DFT results

At the LAK on r²SCAN geometries level, a Ga atom (bonded to 4 O; 3.74 Å from the defect) at interstitial H (charge +1; as a hydroxyl; nearest metals Zn at 2.5 Å, Ga at 2.5 Å, Zn at 2.5 Å, Ga at 2.7 Å and Zn at 3.0 Å) in a-InGaZnO4 (low density, 5.53 g/cc) (remark: such values missed their lab check; a learned potential made the glass) shows a ⁷¹Ga quadrupole coupling C_Q (eQV_zz/h) of 21.6 MHz.